When BaTi3Nb4O17 in Cmcm is calculated with r2SCAN, the occupation n_2p per O atom is 4.9 and the DOS-weighted average of E − E_VBM over occupied O 2p states is -2.51 eV.
When Cd₂Sr₂KSb₃ in #62 is calculated with r²SCAN+rVV10, the occupation n_5p per Sb atom is 4.7 and the DOS-weighted average of E − E_VBM over occupied Sb 5p states is -1.86 eV.
We ran r2SCAN on Ir₃ZrLa₂Ge₄ in #115 and found that its occupation n_5d per La atom is 2.1, its mean energy of the filled lanthanum 5d states measured from the Fermi level is -2.72 eV, its occupation n_4f per La atom is 0.2, its mean energy of the filled lanthanum 4f states measured from the Fermi level is -1.66 eV, its occupation n_4d per Zr atom is 3.0 and its mean energy of the filled zirconium 4d states measured from the Fermi level is -2.21 eV.
We ran r²SCAN+rVV10 on Ca₄PBr₅ in #12 and found that its occupation n_3p per P atom is 5.1, its DOS-weighted average of E − E_VBM over occupied P 3p states is -0.74 eV, its occupation n_4p per Br atom is 5.7 and its DOS-weighted average of E − E_VBM over occupied Br 4p states is -3.45 eV.
When SnRbBr₂Cl in #140 is calculated with r²SCAN+rVV10, the occupation n_4p per Rb atom is 6.0, the DOS-weighted average of E − E_VBM over occupied Rb 4p states is -11.91 eV, the occupation n_5s per Sn atom is 1.9, the DOS-weighted average of E − E_VBM over occupied Sn 5s states is -6.26 eV, the occupation n_5p per Sn atom is 1.5 and the occupation n_4p per Br atom is 5.5.
We ran r²SCAN+rVV10 on ZnAc₂RaS₅ in #140 and found that its occupation n_3d per Zn atom is 10, its DOS-weighted average of E − E_VBM over occupied Zn 3d states is -6.22 eV, its occupation n_6d per Ac atom is 1.8, its occupation n_5f per Ac atom is 0.5, its DOS-weighted average of E − E_VBM over occupied Ac 5f states is -2.88 eV and its occupation n_3p per S atom is 4.9.
When Tutton salt Rb₂Mn(SeO₄)₂·6H₂O is calculated with r²SCAN+U, the occupation n_4p per Rb atom is 6.0, the DOS-weighted average of E − E_VBM over occupied Rb 4p states is -9.73 eV, the occupation n_3d per Mn atom is 5.2, the DOS-weighted average of E − E_VBM over occupied Mn 3d states is -1.92 eV, the occupation n_1s per H atom is 0.4 and the DOS-weighted average of E − E_VBM over occupied H 1s states is -8.16 eV.
When Cs2KScAt6 in Fm-3m is calculated with r²SCAN+rVV10, the occupation n_6p per At atom is 5.5 and the DOS-weighted average of E − E_VBM over occupied At 6p states is -1.30 eV.
We ran r2SCAN on Zn₃PtTi₄ in #51 and found that its occupation n_3d per Ti atom is 3.1, its mean energy of the filled titanium 3d states measured from the Fermi level is -1.66 eV, its occupation n_5d per Pt atom is 8.9, its mean energy of the filled platinum 5d states measured from the Fermi level is -4.07 eV, its occupation n_3d per Zn atom is 9.9 and its mean energy of the filled zinc 3d states measured from the Fermi level is -7.37 eV.
We ran r²SCAN+rVV10 on C₁₁H₁₀F₃IN₂O₃S in #2 and found that its occupation n_2p per F atom is 5.1 and its DOS-weighted average of E − E_VBM over occupied F 2p states is -5.84 eV.
We ran r²SCAN+rVV10 on YbCmSe₃ in #63 and found that its occupation n_4p per Se atom is 4.5 and its mean energy of the filled selenium 4p states measured from the Fermi level is -2.04 eV.
When Au₂La₃O in #15 is calculated with r2SCAN, the occupation n_5d per La atom is 2.0, the mean energy of the filled lanthanum 5d states measured from the Fermi level is -2.52 eV, the occupation n_4f per La atom is 0.2, the mean energy of the filled lanthanum 4f states measured from the Fermi level is -2.92 eV, the occupation n_5d per Au atom is 9.5 and the mean energy of the filled gold 5d states measured from the Fermi level is -4.89 eV.
We ran r2SCAN on Cu4CrSe4 in I-42m and found that its occupation n_3d per Cu atom is 9.7, its mean energy of the filled copper 3d states measured from the Fermi level is -2.47 eV, its occupation n_3d per Cr atom is 5.0, its mean energy of the filled chromium 3d states measured from the Fermi level is -2.24 eV, its occupation n_4p per Se atom is 4.8 and its mean energy of the filled selenium 4p states measured from the Fermi level is -3.88 eV.
When Ti₆BSe₂ in #189 is calculated with r2SCAN, the occupation n_3d per Ti atom is 3.0, the mean energy of the filled titanium 3d states measured from the Fermi level is -1.99 eV, the occupation n_2p per B atom is 2.8, the mean energy of the filled boron 2p states measured from the Fermi level is -3.03 eV, the occupation n_4p per Se atom is 4.5 and the mean energy of the filled selenium 4p states measured from the Fermi level is -6.24 eV.
We ran r2SCAN on LaRb₃Te₂O₉ in #194 and found that its occupation n_4p per Rb atom is 6.0, its DOS-weighted average of E − E_VBM over occupied Rb 4p states is -8.81 eV, its occupation n_5d per La atom is 1.2, its DOS-weighted average of E − E_VBM over occupied La 5d states is -2.82 eV, its occupation n_4f per La atom is 0.2 and its DOS-weighted average of E − E_VBM over occupied La 4f states is -1.79 eV.
We ran r2SCAN on TaAlGe in C2/c and found that its occupation n_5d per Ta atom is 4.3, its mean energy of the filled tantalum 5d states measured from the Fermi level is -2.19 eV, its occupation n_3p per Al atom is 2.1, its mean energy of the filled aluminum 3p states measured from the Fermi level is -3.47 eV, its occupation n_4s per Ge atom is 1.3 and its mean energy of the filled germanium 4s states measured from the Fermi level is -8.74 eV.